Simulation summary

Rb₁₇Na₆InAl₈F₄₈ (Immm) / DFT (r2SCAN) / depth of the self-trapped hole's level: 3.53 eV / hole self-trapping energy: 1.75 eV
KLiCuPO₄ (P2₁) / DFT (r2SCAN) / depth of the self-trapped hole's level: 2.26 eV / hole self-trapping energy: 1.09 eV
Ga3Cl7 (Pna21) / r²SCAN+rVV10 / depth of the self-trapped hole's level: 2.97 eV / hole self-trapping energy: 1.40 eV / hole hopping barrier: 0.64 eV
Ga5V4O16(PO4)·H2O (P1) / DFT (r2SCAN) / depth of the self-trapped hole's level: 2.63 eV / hole self-trapping energy: 1.32 eV / depth of the level of a hole self-trapped on O: 2.63 eV
CuAlCOCl₄ (P-1) / r²SCAN+rVV10 / depth of the self-trapped hole's level: 2.11 eV / hole self-trapping energy: 0.80 eV
Bi₂₅VO₄₀ (C2) / DFT (r2SCAN) / depth of the self-trapped hole's level: 1.86 eV / hole self-trapping energy: 0.94 eV
Cs2InAlF6 (Fm-3m) / DFT (r2SCAN) / depth of the self-trapped hole's level: 3.91 eV / hole self-trapping energy: 1.88 eV
K₄Li₃Tl₂Ga₃F₁₈ (R-3m) / DFT (r2SCAN) / depth of the self-trapped hole's level: 3.04 eV / hole self-trapping energy: 1.25 eV
TCP (Ca₃(PO₄)₂) (P2₁/c) / DFT (r2SCAN) / depth of the self-trapped hole's level: 2.35 eV / hole self-trapping energy: 0.95 eV / depth of the level of a hole self-trapped on O: 2.35 eV
Na₃Li(C₂O₄)₂ (P1) / r²SCAN+rVV10 / depth of the self-trapped hole's level: 3.38 eV / hole self-trapping energy: 1.33 eV
CaSi₄O₉ (P321) / DFT (r2SCAN) / depth of the self-trapped hole's level: 3.37 eV / hole self-trapping energy: 1.31 eV / depth of the level of a hole self-trapped on O: 3.37 eV
scandium aluminate (ScAlO₃) (Pnma) / DFT (r2SCAN) / depth of the self-trapped hole's level: 2.37 eV / hole self-trapping energy: 0.98 eV